Relaxed structures from a DFT study of these cases:
- interstitial Br in Co (Fm-3m); ferromagnetic
- a neutral Co vacancy in Co (Fm-3m); ferromagnetic
- Br trapped at a vacancy in Co (Fm-3m); ferromagnetic
- Br migration by the interstitial mechanism in Co (Fm-3m); ferromagnetic, on the way Br takes a site of Co and pushes that atom out

They can include metastable forms, forms that only their symmetry keeps from distorting, and reference structures, such as a clean host or a free molecule. Many lattices were held, and may come from another functional. Learned potentials proposed many of the starting structures, and made any amorphous part.

A supercell (1 Br and 108 Co atoms, net moment 180.6 μB), relaxed in RPBE:
109
Lattice="0 -10.6606 0 -10.6606 0 0 0 0 -10.6606" pbc="T T T"
Br -8.149 -8.884 -8.884
Co -6.018 -8.884 -8.884
Co -3.556 -8.884 -8.883
Co -0.11 -8.884 -8.884
Co -1.801 -7.1 -8.884
Co -9.03 -6.827 -8.884
Co -5.195 -6.836 -8.883
Co -7.101 -5.309 -8.883
Co -3.483 -5.257 -8.883
Co -0.072 -5.266 -8.884
Co -8.899 -3.554 -8.884
Co -5.315 -3.554 -8.883
Co -1.774 -3.554 -8.884
Co -3.483 -1.851 -8.883
Co -7.101 -1.8 -8.883
Co -0.072 -1.842 -8.884
Co -9.03 -0.281 -8.883
Co -5.195 -0.273 -8.883
Co -1.802 -0.008 -8.883
Co -1.801 -8.884 -7.099
Co -7.072 -7.072 -7.071
Co -3.524 -7.075 -7.075
Co -0.052 -7.076 -7.076
Co -8.888 -5.303 -7.069
Co -5.319 -5.296 -7.068
Co -1.78 -5.311 -7.083
Co -7.107 -3.554 -7.099
Co -3.544 -3.554 -7.08
Co -0.007 -3.554 -7.083
Co -8.888 -1.805 -7.069
Co -5.319 -1.812 -7.067
Co -1.78 -1.797 -7.083
Co -7.071 -0.036 -7.071
Co -3.525 -0.033 -7.074
Co -0.052 -0.032 -7.075
Co -9.03 -8.884 -6.827
Co -5.195 -8.884 -6.835
Co -7.101 -8.884 -5.308
Co -3.483 -8.884 -5.256
Co -0.072 -8.885 -5.265
Co -8.888 -7.07 -5.302
Co -5.32 -7.069 -5.296
Co -1.78 -7.084 -5.31
Co -7.108 -5.331 -5.33
Co -3.548 -5.313 -5.313
Co -0.003 -5.316 -5.316
Co -8.881 -3.554 -5.309
Co -5.333 -3.554 -5.306
Co -1.773 -3.554 -5.319
Co -7.108 -1.778 -5.33
Co -3.548 -1.795 -5.312
Co -0.003 -1.792 -5.316
Co -8.888 -0.038 -5.302
Co -5.319 -0.039 -5.296
Co -1.78 -0.024 -5.31
Co -8.899 -8.884 -3.553
Co -5.315 -8.884 -3.553
Co -1.774 -8.884 -3.553
Co -7.107 -7.1 -3.553
Co -3.544 -7.08 -3.554
Co -0.007 -7.084 -3.553
Co -8.881 -5.309 -3.553
Co -5.333 -5.306 -3.554
Co -1.773 -5.319 -3.553
Co -7.111 -3.554 -3.553
Co -3.544 -3.554 -3.554
Co 0 -3.554 -3.553
Co -8.881 -1.799 -3.553
Co -5.333 -1.802 -3.553
Co -1.773 -1.788 -3.554
Co -7.106 -0.008 -3.553
Co -3.545 -0.027 -3.553
Co -0.007 -0.024 -3.553
Co -3.483 -8.884 -1.851
Co -7.101 -8.884 -1.798
Co -0.072 -8.884 -1.841
Co -8.888 -7.069 -1.805
Co -5.319 -7.068 -1.811
Co -1.78 -7.084 -1.797
Co -7.108 -5.331 -1.777
Co -3.549 -5.313 -1.795
Co -0.003 -5.316 -1.792
Co -8.881 -3.554 -1.798
Co -5.333 -3.554 -1.802
Co -1.773 -3.554 -1.788
Co -7.108 -1.778 -1.777
Co -3.549 -1.795 -1.794
Co -0.003 -1.792 -1.792
Co -8.888 -0.038 -1.805
Co -5.319 -0.039 -1.811
Co -1.78 -0.024 -1.796
Co -9.03 -8.884 -0.281
Co -5.195 -8.884 -0.272
Co -1.802 -8.884 -0.008
Co -7.071 -7.071 -0.035
Co -3.525 -7.075 -0.032
Co -0.052 -7.076 -0.032
Co -8.888 -5.303 -0.038
Co -5.319 -5.296 -0.038
Co -1.78 -5.311 -0.024
Co -7.106 -3.554 -0.008
Co -3.545 -3.554 -0.027
Co -0.007 -3.554 -0.024
Co -8.888 -1.805 -0.038
Co -5.319 -1.812 -0.038
Co -1.78 -1.797 -0.024
Co -7.071 -0.037 -0.036
Co -3.525 -0.032 -0.032
Co -0.052 -0.032 -0.032

A supercell (1 Br and 108 Co atoms, net moment 181.3 μB), relaxed in RPBE:
109
Lattice="0 -10.6606 0 -10.6606 0 0 0 0 -10.6606" pbc="T T T"
Co -7.112 -10.59 -10.597
Co -0.089 -8.962 -8.883
Co -6.16 -8.867 -8.883
Co -3.57 -8.883 -8.884
Co -8.249 -8.791 -8.886
Co -1.786 -7.12 -8.884
Co -5.197 -6.881 -8.883
Br -8.914 -6.629 -8.885
Co -3.486 -5.266 -8.884
Co -6.987 -5.193 -8.883
Co -0.152 -5.213 -8.883
Co -8.896 -3.504 -8.885
Co -5.291 -3.521 -8.884
Co -1.791 -3.538 -8.884
Co -7.098 -1.781 -8.884
Co -3.494 -1.82 -8.884
Co -0.071 -1.823 -8.884
Co -9.001 -0.227 -8.884
Co -5.204 -0.21 -8.884
Co -1.802 -0.002 -8.884
Co -7.112 -10.591 -7.172
Co -1.799 -8.892 -7.099
Co -7.02 -7.178 -7.054
Co -3.518 -7.076 -7.08
Co -5.312 -5.301 -7.068
Co -1.786 -5.306 -7.076
Co -7.09 -3.528 -7.088
Co -3.554 -3.541 -7.081
Co -0.008 -3.536 -7.081
Co -8.881 -1.782 -7.073
Co -5.327 -1.776 -7.078
Co -1.787 -1.792 -7.083
Co -3.521 -0.033 -7.076
Co -0.052 -0.035 -7.076
Co -0.095 -7.128 -7.013
Co -8.875 -5.22 -6.983
Co -5.194 -8.891 -6.883
Co -9.013 -8.945 -6.804
Co -7.095 -8.896 -5.293
Co -3.491 -8.887 -5.267
Co -0.087 -8.895 -5.251
Co -8.882 -7.085 -5.311
Co -5.315 -7.08 -5.299
Co -1.784 -7.084 -5.307
Co -7.091 -5.333 -5.327
Co -3.553 -5.31 -5.309
Co -0.005 -5.311 -5.312
Co -8.873 -3.536 -5.296
Co -5.332 -3.542 -5.311
Co -1.78 -3.549 -5.319
Co -3.557 -1.788 -5.314
Co -0.006 -1.791 -5.312
Co -7.099 -1.747 -5.346
Co -8.885 -0.054 -5.287
Co -5.328 -0.026 -5.313
Co -1.786 -0.029 -5.31
Co -8.901 -8.892 -3.554
Co -5.311 -8.888 -3.554
Co -1.793 -8.889 -3.554
Co -7.101 -7.099 -3.554
Co -3.552 -7.083 -3.554
Co -0.001 -7.081 -3.554
Co -8.872 -5.311 -3.554
Co -5.326 -5.304 -3.554
Co -1.783 -5.317 -3.554
Co -7.098 -3.538 -3.554
Co -3.548 -3.55 -3.554
Co -0.009 -3.549 -3.554
Co -8.878 -1.793 -3.554
Co -5.334 -1.79 -3.554
Co -1.781 -1.786 -3.554
Co -7.097 -0.016 -3.554
Co -3.559 -0.024 -3.554
Co -0.01 -0.035 -3.554
Co -0.088 -8.895 -1.857
Co -7.094 -8.896 -1.815
Co -3.492 -8.886 -1.841
Co -8.881 -7.084 -1.798
Co -5.315 -7.08 -1.81
Co -1.784 -7.084 -1.8
Co -7.09 -5.333 -1.781
Co -3.553 -5.31 -1.799
Co -0.005 -5.311 -1.797
Co -8.873 -3.536 -1.812
Co -5.331 -3.543 -1.798
Co -1.78 -3.549 -1.789
Co -3.557 -1.788 -1.793
Co -0.005 -1.791 -1.796
Co -7.099 -1.747 -1.761
Co -8.885 -0.054 -1.821
Co -5.328 -0.026 -1.795
Co -1.786 -0.028 -1.798
Co -9.012 -8.944 -0.307
Co -5.195 -8.892 -0.224
Co -7.021 -7.179 -0.054
Co -0.096 -7.127 -0.094
Co -8.877 -5.221 -0.127
Co -1.799 -8.892 -0.009
Co -3.518 -7.076 -0.028
Co -5.312 -5.301 -0.039
Co -1.786 -5.307 -0.032
Co -7.089 -3.528 -0.02
Co -3.554 -3.542 -0.027
Co -0.007 -3.536 -0.027
Co -8.881 -1.783 -0.034
Co -5.327 -1.776 -0.03
Co -1.786 -1.792 -0.025
Co -3.521 -0.033 -0.031
Co -0.051 -0.035 -0.032

A supercell (1 Br and 108 Co atoms, net moment 180.7 μB), relaxed in RPBE:
109
Lattice="0 -10.6606 0 -10.6606 0 0 0 0 -10.6606" pbc="T T T"
Co -5.316 -10.658 -8.884
Br -8.9 -9.618 -8.884
Co -3.56 -8.86 -8.884
Co -6.84 -8.728 -8.884
Co -0.292 -8.726 -8.884
Co -8.889 -6.991 -8.884
Co -5.274 -7.029 -8.884
Co -1.849 -7.024 -8.883
Co -7.107 -5.298 -8.884
Co -3.562 -5.327 -8.884
Co -0.015 -5.299 -8.884
Co -5.263 -3.617 -8.884
Co -1.858 -3.617 -8.884
Co -8.89 -3.544 -8.884
Co -6.839 -1.906 -8.884
Co -0.279 -1.905 -8.884
Co -3.561 -1.784 -8.884
Co -8.889 -1.085 -8.884
Co -1.806 0.001 -8.884
Co -3.561 -10.653 -7.1
Co -5.31 -8.872 -7.071
Co -1.812 -8.871 -7.068
Co -3.562 -7.092 -7.083
Co -7.083 -7.047 -7.077
Co -0.038 -7.047 -7.075
Co -8.891 -5.298 -7.1
Co -5.318 -5.32 -7.083
Co -1.804 -5.319 -7.082
Co -7.082 -3.575 -7.075
Co -3.561 -3.555 -7.08
Co -0.04 -3.576 -7.075
Co -5.302 -1.78 -7.068
Co -1.819 -1.781 -7.069
Co -7.078 -0.029 -7.072
Co -0.043 -0.028 -7.071
Co -8.889 -8.728 -6.831
Co -8.891 -1.905 -6.834
Co -8.891 -10.658 -5.309
Co -5.337 -10.653 -5.331
Co -1.784 -10.652 -5.33
Co -7.077 -8.872 -5.303
Co -3.562 -8.879 -5.309
Co -0.044 -8.872 -5.303
Co -5.323 -7.098 -5.316
Co -1.799 -7.097 -5.316
Co -8.891 -7.028 -5.266
Co -7.09 -5.32 -5.311
Co -3.561 -5.327 -5.319
Co -0.031 -5.32 -5.311
Co -8.891 -3.617 -5.256
Co -5.32 -3.551 -5.313
Co -1.802 -3.551 -5.312
Co -7.075 -1.781 -5.296
Co -3.56 -1.767 -5.305
Co -0.046 -1.78 -5.296
Co -7.107 -10.653 -3.554
Co -0.014 -10.653 -3.554
Co -3.561 -10.649 -3.553
Co -8.89 -8.861 -3.554
Co -5.317 -8.879 -3.553
Co -1.805 -8.879 -3.554
Co -7.09 -7.093 -3.554
Co -3.561 -7.101 -3.554
Co -0.031 -7.093 -3.554
Co -8.891 -5.328 -3.554
Co -5.326 -5.327 -3.554
Co -1.796 -5.327 -3.554
Co -7.088 -3.556 -3.554
Co -3.561 -3.555 -3.554
Co -0.034 -3.555 -3.554
Co -8.891 -1.784 -3.554
Co -5.312 -1.767 -3.554
Co -1.809 -1.767 -3.554
Co -8.891 -3.618 -1.852
Co -8.891 -10.658 -1.798
Co -5.338 -10.652 -1.777
Co -1.783 -10.652 -1.777
Co -7.078 -8.872 -1.804
Co -3.561 -8.879 -1.798
Co -0.043 -8.872 -1.804
Co -5.323 -7.098 -1.792
Co -1.799 -7.097 -1.792
Co -8.891 -7.029 -1.841
Co -7.09 -5.321 -1.797
Co -3.561 -5.327 -1.789
Co -0.031 -5.32 -1.798
Co -5.32 -3.551 -1.795
Co -1.802 -3.551 -1.795
Co -7.075 -1.78 -1.812
Co -3.56 -1.767 -1.802
Co -0.046 -1.78 -1.811
Co -8.889 -8.729 -0.275
Co -8.891 -1.905 -0.274
Co -3.56 -10.653 -0.008
Co -5.31 -8.872 -0.036
Co -1.812 -8.872 -0.04
Co -3.561 -7.093 -0.024
Co -7.083 -7.047 -0.03
Co -0.039 -7.047 -0.032
Co -8.891 -5.299 -0.008
Co -5.318 -5.32 -0.024
Co -1.804 -5.32 -0.025
Co -7.082 -3.576 -0.033
Co -3.561 -3.555 -0.027
Co -0.04 -3.576 -0.033
Co -5.303 -1.78 -0.04
Co -1.818 -1.781 -0.038
Co -7.078 -0.029 -0.037
Co -0.043 -0.028 -0.037

A supercell (1 Br and 107 Co atoms, net moment 181.1 μB), relaxed in RPBE:
108
Lattice="0 -10.6606 0 -10.6606 0 0 0 0 -10.6606" pbc="T T T"
Co -7.096 -8.878 -8.874
Co -3.565 -8.879 -8.874
Co -8.873 -7.101 -8.874
Co -5.33 -7.104 -8.879
Co -1.787 -7.101 -8.874
Co -7.099 -5.335 -8.879
Co -3.562 -5.335 -8.879
Co 0 -5.336 -8.883
Co -8.873 -3.571 -8.874
Co -5.33 -3.567 -8.879
Co -1.787 -3.57 -8.874
Co -7.096 -1.792 -8.874
Co -3.565 -1.792 -8.874
Co -5.33 -0.005 -8.883
Co 0 -8.809 -8.804
Co 0 -1.863 -8.803
Co -8.803 -0.005 -8.804
Co -1.858 -0.004 -8.803
Co -8.873 -8.878 -7.096
Co -5.33 -8.883 -7.1
Co -1.787 -8.878 -7.096
Co -7.102 -7.107 -7.102
Co -3.559 -7.107 -7.102
Co 0 -7.103 -7.099
Co -8.878 -5.335 -7.099
Co -5.33 -5.335 -7.105
Co -1.782 -5.335 -7.099
Co -7.102 -3.564 -7.102
Co -3.559 -3.564 -7.102
Co 0 -3.569 -7.098
Co -8.873 -1.792 -7.096
Co -5.33 -1.787 -7.099
Co -1.787 -1.792 -7.096
Co -7.098 -0.005 -7.098
Co -3.563 -0.005 -7.098
Co 0 -0.005 -7.108
Co -7.099 -8.883 -5.331
Co -3.562 -8.883 -5.331
Co 0 -8.888 -5.331
Co -8.879 -7.104 -5.331
Co -5.33 -7.11 -5.331
Co -1.782 -7.104 -5.331
Co -7.105 -5.335 -5.33
Co -3.556 -5.335 -5.33
Co 0 -5.335 -5.33
Co -8.878 -3.567 -5.33
Co -5.33 -3.561 -5.33
Co -1.782 -3.567 -5.33
Co -7.099 -1.787 -5.331
Co -3.562 -1.787 -5.331
Co 0 -1.783 -5.33
Co -8.883 -0.005 -5.331
Co -5.33 -0.005 -5.331
Co -1.778 -0.005 -5.331
Co -8.873 -8.879 -3.565
Co -5.33 -8.883 -3.562
Co -1.787 -8.878 -3.566
Co -7.102 -7.107 -3.559
Co -3.559 -7.107 -3.559
Co 0 -7.103 -3.563
Co -8.878 -5.335 -3.562
Co -5.33 -5.335 -3.556
Co -1.782 -5.335 -3.562
Co -7.102 -3.564 -3.559
Co -3.559 -3.564 -3.559
Co 0 -3.568 -3.563
Co -8.873 -1.792 -3.565
Co -5.33 -1.787 -3.562
Co -1.787 -1.792 -3.565
Co -7.098 -0.005 -3.564
Co -3.564 -0.005 -3.564
Co 0 -0.005 -3.553
Co 0 -8.809 -1.857
Co 0 -1.861 -1.856
Co -8.803 -0.004 -1.858
Co -1.858 -0.004 -1.858
Co -7.096 -8.878 -1.788
Co -3.565 -8.878 -1.787
Co -8.873 -7.101 -1.787
Co -5.33 -7.104 -1.782
Co -1.787 -7.101 -1.787
Co -7.099 -5.335 -1.782
Co -3.562 -5.335 -1.782
Co 0 -5.336 -1.778
Co -8.873 -3.57 -1.787
Co -5.33 -3.567 -1.782
Co -1.787 -3.57 -1.787
Co -7.096 -1.792 -1.788
Co -3.565 -1.792 -1.787
Co -5.33 -0.005 -1.778
Co -5.33 -8.888 0
Co -8.804 -8.809 0
Co -1.857 -8.809 0
Co -7.098 -7.103 0
Co -3.563 -7.103 0
Co 0 -7.115 0
Co -8.883 -5.336 0
Co -5.33 -5.335 0
Co -1.778 -5.336 0
Co -7.098 -3.569 0
Co -3.562 -3.568 0
Co 0 -3.558 0
Co -8.803 -1.862 0
Co -1.856 -1.861 0
Co -5.33 -1.783 0
Co -7.108 -0.005 0
Co -3.553 -0.005 0
Br -0.002 -0.015 -0.002
